DFT results

[SevenNet-l3i5 (machine-learned potential)] Ga2Sn4BiAs [I-4]: volume = 32.4 Å³ per atom
[DFT (r2SCAN)] FeNi4Al3 [Cmmm, #65] (remark: not the ground state; doubtful): volume = 11.7 Å³ per atom
[rev-vdW-DF2] Mg2HgO3 [C2/m]: volume = 11.4 Å³ per atom
[PET-OMAD-S (machine-learned potential)] ordered Mg0.5Cd0.5S [Pna21, #33]: volume = 23.6 Å³ per atom